First-principles data

PBE+U run on MgCr₂O₄ (No. 141), neutral Cr-on-Mg antisite defect, 28-atom cell finished: total spin moment per cell = 4 μ_B, largest single-site spin moment (m_max) = 3.691 μ_B
GGA-PBEsol run on ordered Zn₂Sn₀.₅Si₀.₅O₄ (No. 216), neutral missing Zn atom, 28-atom cell (remark: doubtful: the moment doesn't fit the electron count, so bands are partly filled on this k-mesh) finished: total spin moment per cell = 1.113 μ_B, largest single-site spin moment (m_max) = 0.131 μ_B
PBE+D3(BJ) run on BiTeI (No. 186), Se replacing I, 1 in 8 (remark: doubtful: the moment doesn't fit the electron count, so bands are partly filled on this k-mesh) finished: total spin moment per cell = 0.686 μ_B, largest single-site spin moment (m_max) = 0.118 μ_B
r2SCAN+D4 run on In₂Ga₃AlN₆ (No. 156), neutral missing Ga atom (site 1 of 3), 36-atom cell (remark: doubtful: the moment doesn't fit the electron count, so bands are partly filled on this k-mesh) finished: total spin moment per cell = 2.75 μ_B, largest single-site spin moment (m_max) = 0.598 μ_B
PW91 run on Hf₂IrAgSn₂ (No. 160), neutral interstitial Hf, 24-atom cell (remark: doubtful: the moment doesn't fit the electron count, so bands are partly filled on this k-mesh) finished: total spin moment per cell = 1.556 μ_B, largest single-site spin moment (m_max) = 0.580 μ_B
r²SCAN run on ordered CdS₀.₇₅Se₀.₂₅ (No. 156), Au replacing Cd (site 4 of 4), 25% Au (remark: doubtful) finished: total spin moment per cell = 0.162 μ_B, largest single-site spin moment (m_max) = 0.061 μ_B
GGA-PBEsol run on NiP₂O₆ (No. 15), neutral missing Ni atom (site 2 of 2), 36-atom cell finished: total spin moment per cell = 5.999 μ_B, largest single-site spin moment (m_max) = 1.805 μ_B
r²SCAN run on Sc₃AlIn₂N₆ (No. 157), neutral interstitial N, 36-atom cell finished: total spin moment per cell = 1 μ_B, largest single-site spin moment (m_max) = 0.221 μ_B